First-principles data

YSc2In2N5 (Imm2), -1% uniaxial strain along [100] by GGA-PBE => distance from In to its farthest first-shell neighbor 2.430 angstrom, ⟨ε⊥⟩ 0.228 %
monoclinic InAl₅N₆ (Cm), under biaxial strain of +1.2% in the (100) plane by r²SCAN => distance from In to its farthest first-shell neighbor 2.133 angstrom, strain perpendicular to the (100) plane -0.888 %
monoclinic In₂GaAl₃N₆ (Cm), ε_[010] = -0.8%, uniaxial by GGA-PBEsol => distance from In to its farthest first-shell neighbor 2.166 angstrom, ⟨ε⊥⟩ 0.212 %
monoclinic Ga₆AlInP₈ (Pm), ε_[010] = -1.6%, uniaxial by GGA-PBE => distance from In to its farthest first-shell neighbor 2.538 angstrom, ⟨ε⊥⟩ 0.361 %
monoclinic InAlN₂ (Cm), under biaxial strain of +1.2% in the (100) plane by r²SCAN => distance from In to its farthest first-shell neighbor 2.206 angstrom, strain perpendicular to the (100) plane -0.812 %
monoclinic YIn₂Cu₃O₆ (C2/m), ε_[001] = +2.4%, uniaxial by GGA-PBEsol => distance from In to its farthest first-shell neighbor 2.197 angstrom, ⟨ε⊥⟩ -1.100 %
monoclinic In₂GaAlO₆ (Cm), under biaxial strain of +1.5% in the (001) plane by GGA-PBEsol => distance from In to its farthest first-shell neighbor 2.291 angstrom, strain perpendicular to the (001) plane -1.290 %
orthorhombic In₂GaP₂As (Imm2), under biaxial strain of +1.5% in the (001) plane by GGA-PBE => distance from In to its farthest first-shell neighbor 2.650 angstrom, strain perpendicular to the (001) plane -1.477 %
In5Al2N7 (C2), -1.6% biaxial strain in the (001) plane by GGA-PBEsol => distance from In to its farthest first-shell neighbor 2.156 angstrom, strain perpendicular to the (001) plane 1.645 %
orthorhombic Sr₂Cu₃InO₇ (Pmmm), P = 2 GPa by GGA-PBE => distance from In to its farthest first-shell neighbor 2.352 angstrom, volume change -1.589 %
Y2ScInN4 (C2/m), +2.4% uniaxial strain along [001] by GGA-PBEsol => distance from In to its farthest first-shell neighbor 2.470 angstrom, ⟨ε⊥⟩ -0.547 %
orthorhombic In₃P₂As (C222), ε_[010] = +0.5%, uniaxial by GGA-PBE => distance from In to its farthest first-shell neighbor 2.658 angstrom, ⟨ε⊥⟩ -0.170 %
monoclinic NiAg₃In₈ (C2), ε_[001] = +0.5%, uniaxial by GGA-PBEsol => distance from In to its farthest first-shell neighbor 3.778 angstrom, ⟨ε⊥⟩ -0.176 %
monoclinic Sc₂In₂Al₃N₇ (Cm), under biaxial strain of -0.75% in the (001) plane by GGA-PBEsol => distance from In to its farthest first-shell neighbor 2.337 angstrom, strain perpendicular to the (001) plane 0.503 %
monoclinic In₂Ga₂As₃Sb (Pm), under biaxial strain of +2% in the (001) plane by GGA-PBEsol => distance from In to its farthest first-shell neighbor 2.798 angstrom, strain perpendicular to the (001) plane -1.136 %
monoclinic In₆P₅As (Pm), under biaxial strain of +3% in the (001) plane by GGA-PBEsol => distance from In to its farthest first-shell neighbor 2.657 angstrom, strain perpendicular to the (001) plane -1.747 %